Formula	Symmetry	Case	Functional	Remark	Result
MgTi₁₁Si₈	P4/m	under biaxial strain of -1.6% in the (001) plane	PET-MAD-S 1.6 (machine-learned potential)	-	strain energy per atom 6.745 meV per atom; direction-averaged in-plane stress σip (positive for tension) -4.537 GPa
GaB₁₂C₂	R3̄m	+2.4% strain along the [0001] axis, no transverse cell relaxation	MACE-MPA-0 (machine-learned potential)	-	strain energy per atom 5.840 meV per atom; longitudinal stress in uniaxial tension (+) or compression (−) 9.762 GPa
Hf3Ti2NbN6	Amm2	+4.5% uniaxial strain along [100]	PET-MAD-S 1.6 (machine-learned potential)	-	strain energy per atom 29.21 meV per atom; longitudinal stress in uniaxial tension (+) or compression (−) 17.64 GPa
Mn₃AlC	Pm3̄m	-2.4% strain along the [110] axis, no transverse cell relaxation	PBE	doubtful	strain energy per atom 8.227 meV per atom
InAl₃O₆	R32	under biaxial strain of +2% in the (0001) plane	PBEsol	-	strain energy per atom 11.06 meV per atom; direction-averaged in-plane stress σip (positive for tension) 9.279 GPa
Fe₃Rh₃AsP₂	Pm	ε_[010] = +0.75%, uniaxial	MACE-MPA-0 (machine-learned potential)	-	strain energy per atom 0.261 meV per atom; longitudinal stress in uniaxial tension (+) or compression (−) 0.867 GPa
Mg2Zn2Si4P3N5	P1	+2% uniaxial strain along [100], other dimensions held	PBE	-	strain energy per atom 4.772 meV per atom; longitudinal stress in uniaxial tension (+) or compression (−) 5.458 GPa
AgInAu₂Sn	P3m1	biaxially strained by +2.4% in the (101̄0) plane, cell otherwise fixed	PBE	doubtful	strain energy per atom 9.209 meV per atom
CoAl3	Pm-3m	-2.4% uniaxial strain along [111]	EAM (force field)	-	strain energy per atom 3.544 meV per atom; longitudinal stress in uniaxial tension (+) or compression (−) -3.321 GPa
Sn₅S₂Se₃	R3̄m	ε_[100] = -2%, uniaxial	PBE	-	strain energy per atom 1.949 meV per atom; longitudinal stress in uniaxial tension (+) or compression (−) -1.155 GPa
perovskite-type RbNbO₃	Amm2	biaxially strained by -4.5% in the (001) plane, cell otherwise fixed	PBE	-	strain energy per atom 54.93 meV per atom; direction-averaged in-plane stress σip (positive for tension) -14.65 GPa
MgGeN₂	R3̄m	under biaxial strain of -2% in the (0001) plane	MACE-MPA-0+D3(BJ) (machine-learned potential)	-	strain energy per atom 13.89 meV per atom; direction-averaged in-plane stress σip (positive for tension) -12.22 GPa
GaAl₃N₄	P3m1	under biaxial strain of -1.5% in the (0001) plane	PBE	-	strain energy per atom 7.086 meV per atom; direction-averaged in-plane stress σip (positive for tension) -6.881 GPa
In3Ga4As3Sb4	R3m	+1.5% uniaxial strain along [0001]	PBE	-	strain energy per atom 1.716 meV per atom; longitudinal stress in uniaxial tension (+) or compression (−) 1.229 GPa
tetragonal HfO₂	-	ε_[001] = -2%, uniaxial	PET-OMat-S (machine-learned potential)	-	strain energy per atom 3.857 meV per atom; longitudinal stress in uniaxial tension (+) or compression (−) -5.772 GPa
Cd₅HgSe₃Te₃	Cm	ε_[100] = +1%, uniaxial	PBEsol	-	strain energy per atom 0.292 meV per atom; longitudinal stress in uniaxial tension (+) or compression (−) 0.369 GPa
HfZrS₂Se₂	-	2D slab, both in-plane lattice constants changed by -1%	PBEsol	-	strain energy per atom 2.477 meV per atom; mean in-plane 2D stress (positive = tensile) -0.932 N/m
InGaPAs	P3m1	+3% biaxial strain in the (0001) plane	r2SCAN+D3(BJ)	-	strain energy per atom 19.46 meV per atom; direction-averaged in-plane stress σip (positive for tension) 4.189 GPa
Al2PSb	P3m1	-2% uniaxial strain along [11-20]	PBEsol	-	strain energy per atom 3.068 meV per atom; longitudinal stress in uniaxial tension (+) or compression (−) -1.995 GPa
MnFe2Pt4Ni5	Pmm2	+2% biaxial strain in the (100) plane, other dimensions held	LDA	doubtful	strain energy per atom 15.11 meV per atom
HfZrGe₂O₈	I4̄	under biaxial strain of +1.6% in the (001) plane	MACE-MPA-0+D3(BJ) (machine-learned potential)	-	strain energy per atom 7.001 meV per atom; direction-averaged in-plane stress σip (positive for tension) 6.526 GPa
WZ GaAs	-	biaxially strained by +2% in the (101̄0) plane, cell otherwise fixed	PBE	-	strain energy per atom 8.396 meV per atom; direction-averaged in-plane stress σip (positive for tension) 2.730 GPa
In₂GaAlN₄	Pm	biaxially strained by +3% in the (010) plane, cell otherwise fixed	MACE-MPA-0 (machine-learned potential)	-	strain energy per atom 23.34 meV per atom; direction-averaged in-plane stress σip (positive for tension) 8.857 GPa
Cu2WS4	-	sheet, +1% biaxial strain in its plane	PBEsol	-	strain energy per atom 1.451 meV per atom; mean in-plane 2D stress (positive = tensile) 0.640 N/m
SnSSe	-	2D slab, both in-plane lattice constants changed by +3%	PBEsol	-	strain energy per atom 17.09 meV per atom; mean in-plane 2D stress (positive = tensile) 2.244 N/m
Au₂AgSn	P6̄m2	under biaxial strain of -0.8% in the (0001) plane	SevenNet-l3i5 (machine-learned potential)	-	strain energy per atom 0.782 meV per atom; direction-averaged in-plane stress σip (positive for tension) -0.683 GPa
FePtPdNi	P2/m	+1.5% uniaxial strain along [100]	PET-OMat-S (machine-learned potential)	-	strain energy per atom 2.502 meV per atom; longitudinal stress in uniaxial tension (+) or compression (−) 4.068 GPa
L12 MgAg₃	Pm3̄m	under biaxial strain of +1% in the (001) plane	EAM (force field)	-	strain energy per atom 0.462 meV per atom; direction-averaged in-plane stress σip (positive for tension) 0.383 GPa
zincblende CuBr	-	+2% strain along the [111] axis, no transverse cell relaxation	PBEsol	-	strain energy per atom 1.125 meV per atom
Ba₄SbNbS₈	C2/m	+2.4% strain along the [010] axis, no transverse cell relaxation	SevenNet-l3i5 (machine-learned potential)	-	strain energy per atom 3.074 meV per atom; longitudinal stress in uniaxial tension (+) or compression (−) 1.379 GPa
Y₃Al₂	P4₂/mnm	ε_[001] = +1.2%, uniaxial	SevenNet-l3i5 (machine-learned potential)	-	strain energy per atom 0.226 meV per atom; longitudinal stress in uniaxial tension (+) or compression (−) 0.220 GPa
C	-	2D slab, both in-plane lattice constants changed by +1.5%	PBE	-	strain energy per atom 14.26 meV per atom; mean in-plane 2D stress (positive = tensile) 5.466 N/m